hexagonal HfMoN2 in P-6m2 | r2SCAN meta-GGA (remark: doubtful) | ρ(300 K) 129.2 μΩ-cm